DFT results

Formula, Space group, Case, Functional, Remark, Ionization potential [eV]
SbTeBr, P3m1, "sheet, 1 layer", LAK, doubtful, 6.47